First-principles data

K2SeI4 (space group I4/mmm) by hybrid DFT (HSE06) (remark: without LO-TO splitting) -> highest phonon wavenumber at q = 0 (without LO–TO splitting) 141 cm-1
rhombohedral Al₄C₃, +1% equibiaxial strain in (101̄0) by PET-OMAD-S (machine-learned potential) -> E_strain 2.350 meV per atom, avg. in-plane stress (+ = tension) 3.229 GPa
Sc₂CuO₄ (space group P4/ncc) by DFT (PBEsol) (remark: not the ground state) -> lowest zone-center optical phonon frequency (negative if imaginary) 130.6 cm-1
HfPt₃Zr₄N₂ (space group Fmmm) by DFT-LDA -> electronic DOS in a window of about ±0.2 eV centered on the Fermi energy 0.835 states/eV per atom